1. OH-terminated hexagonal La2O3(0001) at a coverage of 10.0 OH nm⁻², reaction [C6H6N]* + MoO2Cl2 → Cl* + [C6H6N]MoO2Cl at a full inhibitor layer of aniline (bound by aniline + OH* → C6H6N* + H2O; 3.3 per nm²), less one molecule per cell,, 1.20 nm² supercell: r2SCAN+rVV10 (remark: not checked against measurements; the slab has a lower form; the surface has many forms, and lower ones may exist) energy of the separated products relative to the separated reactants -0.84 eV
2. surface-hydroxylated (-111)-oriented monoclinic HfO2 carrying 2.3 terminally bound and 2.3 bridged OH per nm², reaction C4H9S* → C4H8 + S* + H* at a full inhibitor layer of butanethiol (bound by BuSH + OH* → C4H9S* + H2O; 3.8 per nm²), 1.31 nm² supercell: transition-state theory on r2SCAN+rVV10 (remark: this method missed its lab check on layers' densities and losses; the loss may only thin the layer; with estimated vibrations) log10 of the net rate per site in s⁻¹ at 150 °C, ignoring competing reactions -18.2, log10 of the net rate per site in s⁻¹ at 250 °C, ignoring competing reactions -12.2, log10 of the net rate per site in s⁻¹ at 350 °C, ignoring competing reactions -8.1, log10 of the net rate per site in s⁻¹ at 450 °C, ignoring competing reactions -5.2
3. bare TiN(100), reaction LaCp3 → C15H14La* + H* (by C-H scission, on the surface's metal atoms; LaCp3 = tris(cyclopentadienyl)lanthanum) at a full inhibitor layer of butanethiol (bound by BuSH → C4H9S* + ½ H2; 5.6 per nm²), less one molecule per cell,, 1.78 nm² cell, gas at 10 Pa: transition-state theory on rev-vdW-DF2//r2SCAN+rVV10 (remark: not checked against measurements; from a constrained structure, not a true saddle; the inhibitors move aside, over an unknown barrier; the reference layer relaxed to a lower form; with estimated vibrations) lg(k/s⁻¹) for the reaction starting from the adsorbed state, 250 °C -21.8
4. bare Cu(111) surface, reaction Mo(C6H6)2 → Mo(C6H6)* + C6H6*, 0.88 nm² supercell, gas pressure 10 Pa: transition-state theory on rev-vdW-DF2//r2SCAN+rVV10 (remark: this method missed its lab check on sticking probabilities; a by-product's leaving isn't counted; a lower path may exist; a structure isn't fully relaxed; crowded by its periodic images; the product can fall back, so it assumes a further step that takes 1 s; with estimated vibrations) log10 of the net rate per site in s⁻¹ at 150 °C, ignoring competing reactions -9.5, log10 of the net rate per site in s⁻¹ at 250 °C, ignoring competing reactions -7.5, log10 of the net rate per site in s⁻¹ at 350 °C, ignoring competing reactions -6.1, log10 of the net rate per site in s⁻¹ at 450 °C, ignoring competing reactions -5.7
5. bare Mo(110) surface, reaction [C4H9O3P]H* + MoF6 → [C4H9O3P]MoF5* + HF at a full inhibitor layer of butylphosphonic acid (bound by BuPO3H2 → PC4H10O3* + ½ H2; 5.9 per nm²), 1.54 nm² supercell, gas pressure 10 Pa: transition-state theory on optB88-vdW//r2SCAN+rVV10 (remark: not checked against measurements; each molecule is taken to wait as the bound ion; from a constrained structure, not a true saddle; its electronic state is in doubt; with estimated vibrations) log10 γ (γ = reaction probability per collision) at 400 °C -28.7
6. β-Si3N4(0001) with 6.0 OH and 6.0 NH per nm², carrying the product of O-H* + MoCp2H2 → O-MoH(C5H5)2* + H2, reaction MoH(C5H5)2* + H2 → MoH2(C5H5)* + CpH, 1.50 nm² supercell, gas pressure 10 Pa: transition-state theory on ωB97M-V//r2SCAN+rVV10 (remark: not checked against measurements; the slab has a lower form; with estimated vibrations) lg(k/s⁻¹) for the reaction starting from the adsorbed state, 250 °C -14.3
7. (2×1)-reconstructed Si0.5Ge0.5(100) with each dimer atom capped by one Cl, reaction Si3H8 → SiH(SiH3)2* + H*, 1.22 nm² supercell, gas pressure 10 Pa: transition-state theory on r2SCAN+rVV10 (remark: this method missed its lab check on sticking probabilities; one random arrangement of the alloy; the product can fall back, so it assumes a further step that takes 1 s; with estimated vibrations) log10 of the net rate per site in s⁻¹ at 150 °C, ignoring competing reactions -18.0, log10 of the net rate per site in s⁻¹ at 250 °C, ignoring competing reactions -16.2, log10 of the net rate per site in s⁻¹ at 350 °C, ignoring competing reactions -15.9, log10 of the net rate per site in s⁻¹ at 450 °C, ignoring competing reactions -15.7
8. bare W(110) surface, triisobutylaluminium adsorbed, 1.48 nm² supercell: r2SCAN+rVV10 minimum interatomic distance between Al of the adsorbed molecule and W of the substrate surface 2.71 angstrom
9. bare Ru(0001) surface, reaction Hf(NMe2)4 → C8H23HfN4* + H* (by C-H scission; Hf(NMe2)4 = tetrakis(dimethylamido)hafnium) at a full inhibitor layer of butylsilane (bound by SiH3(nBu) → SiC4H10* + H2; 6.3 per nm²), less one molecule per cell,, 1.57 nm² supercell, gas pressure 10 Pa: transition-state theory on optB88-vdW//r2SCAN+rVV10 (remark: not checked against measurements; a surface atom is drawn up, over an unknown barrier; from a constrained structure, not a true saddle; the final products' energy is unknown; the reference layer relaxed to a lower form; with estimated vibrations) log10 of the net rate per site in s⁻¹ at 150 °C, ignoring competing reactions -64.0, log10 of the net rate per site in s⁻¹ at 250 °C, ignoring competing reactions -53.0, log10 of the net rate per site in s⁻¹ at 350 °C, ignoring competing reactions -45.6
10. a-MoO3 surface (4.1 OH nm⁻²) representing the native oxide of molybdenum, reaction O-H* + MoO2Cl2 → O-MoO2Cl* + HCl at a full inhibitor layer of ethanol (bound by EtOH + OH* → C2H5O* + H2O; 3.4 per nm²), less one molecule per cell,, 1.46 nm² supercell, gas pressure 10 Pa: transition-state theory on ωB97M-V//r2SCAN+rVV10 (remark: not checked against measurements; from a constrained structure, not a true saddle; one patch of a glass that a learned potential made; with estimated vibrations) lg(k/s⁻¹) for the reaction starting from the adsorbed state, 400 °C 6.2
11. bare Rh(111) surface, MoCl5 adsorbed on a full inhibitor layer of (dimethylamino)trimethylsilane (bound by SiMe3(NMe2) → SiC5H14N* + ½ H2; 2.0 per nm²), 0.99 nm² supercell: r2SCAN+rVV10 (remark: r2SCAN+rVV10's magnetism here may be an artefact; the inhibitors move aside, over an unknown barrier) minimum interatomic distance between Cl of the adsorbed molecule and Rh of the substrate surface 2.34 angstrom, minimum interatomic distance between Mo of the adsorbed molecule and Rh of the substrate surface 2.48 angstrom, vertical position of the precursor's Mo atom relative to the topmost non-hydrogen atom of the unperturbed layer, positive above -2.7 angstrom, Bader charge of the adsorbate -1.04 e
12. bare Co(0001) surface, reaction Ru(tmm)(CO)3 → C7H5O3Ru* + H* (by C-H scission; Ru(tmm)(CO)3 = tricarbonyl(trimethylenemethane)ruthenium) at a full inhibitor layer of butylphosphonic acid (bound by BuPO3H2 → PC4H10O3* + ½ H2; 5.4 per nm²), less one molecule per cell,, 1.47 nm² supercell, gas pressure 10 Pa: transition-state theory on rev-vdW-DF2//r2SCAN+rVV10 (remark: not checked against measurements; an unconfirmed saddle; the inhibitors move aside, over an unknown barrier; the top may be a constrained point on the way into the layer; with estimated vibrations) lg(k/s⁻¹) for the reaction starting from the adsorbed state, 250 °C -11.3, log10 kr (reverse reaction, kr in s⁻¹) at 250 °C 11.1, log10 γ (γ = reaction probability per collision) at 250 °C -24.3